Calculated properties

compound & symmetry & functional & result \\
\hline
Y$_{6}$P$_{3}$TeSe$_{2}$ & #12 & r²SCAN & Y 4d partial density of states at the Fermi level per eV per Y atom 0.58; P 3p partial density of states at the Fermi level per eV per P atom 0.064; Te 5s partial density of states at the Fermi level per eV per Te atom 0.003; Te 5p partial density of states at the Fermi level per eV per Te atom 0.086; Se 4p partial density of states at the Fermi level per eV per Se atom 0.077 \\
Ti$_{2}$SbP & #160 & r²SCAN & Ti 3d partial density of states at the Fermi level per eV per Ti atom 0.34; Sb 5s partial density of states at the Fermi level per eV per Sb atom 0.001; Sb 5p partial density of states at the Fermi level per eV per Sb atom 0.021; P 3p partial density of states at the Fermi level per eV per P atom 0.008 \\
Cs$_{4}$RbAu$_{2}$H & #12 & r²SCAN & Au 5d partial density of states at the Fermi level per eV per Au atom 0.007; H 1s partial density of states at the Fermi level per eV per H atom 0.072 \\
Hf$_{3}$NbRu$_{2}$ & #123 & r²SCAN & Hf 5d partial density of states at the Fermi level per eV per Hf atom 0.52; Nb 4d partial density of states at the Fermi level per eV per Nb atom 1.09; Ru 4d partial density of states at the Fermi level per eV per Ru atom 0.22 \\
Sc$_{4}$RuGa$_{3}$ & #25 & r²SCAN & Sc 3d partial density of states at the Fermi level per eV per Sc atom 0.80; Ru 4d partial density of states at the Fermi level per eV per Ru atom 0.48; Ga 4s partial density of states at the Fermi level per eV per Ga atom 0.022; Ga 4p partial density of states at the Fermi level per eV per Ga atom 0.34 \\
V$_{6}$IrSb & #200 & r²SCAN & V 3d partial density of states at the Fermi level per eV per V atom 1.11; Ir 5d partial density of states at the Fermi level per eV per Ir atom 0.38; Sb 5s partial density of states at the Fermi level per eV per Sb atom 0.035; Sb 5p partial density of states at the Fermi level per eV per Sb atom 0.20 \\
Sr$_{2}$CuZn$_{4}$Si$_{3}$ & #115 & r²SCAN & Sr 4d partial density of states at the Fermi level per eV per Sr atom 0.36; Cu 3d partial density of states at the Fermi level per eV per Cu atom 0.090; Zn 3d partial density of states at the Fermi level per eV per Zn atom 0.013; Si 3p partial density of states at the Fermi level per eV per Si atom 0.36 \\
Sc$_{2}$Ge$_{5}$ & #59 & r²SCAN & Sc 3d partial density of states at the Fermi level per eV per Sc atom 0.52; Ge 4s partial density of states at the Fermi level per eV per Ge atom 0.031; Ge 4p partial density of states at the Fermi level per eV per Ge atom 0.26 \\
LaAg$_{5}$Al$_{7}$ & #44 & r²SCAN & La 5d partial density of states at the Fermi level per eV per La atom 0.63; La 4f partial density of states at the Fermi level per eV per La atom 0.085; Ag 4d partial density of states at the Fermi level per eV per Ag atom 0.047; Al 3p partial density of states at the Fermi level per eV per Al atom 0.22 \\
TiV$_{4}$Ru$_{5}$ & #123 & r²SCAN & Ti 3d partial density of states at the Fermi level per eV per Ti atom 0.39; V 3d partial density of states at the Fermi level per eV per V atom 1.41; Ru 4d partial density of states at the Fermi level per eV per Ru atom 0.49 \\
Na$_{6}$AgBr$_{8}$ & #225 & r2SCAN+rVV10 & Ag 4d partial density of states at the Fermi level per eV per Ag atom 1.43; Br 4p partial density of states at the Fermi level per eV per Br atom 0.48 \\
BaPt$_{3}$Si & #99 & r²SCAN & Ba 5d partial density of states at the Fermi level per eV per Ba atom 0.13; Pt 5d partial density of states at the Fermi level per eV per Pt atom 0.13; Si 3p partial density of states at the Fermi level per eV per Si atom 0.18 \\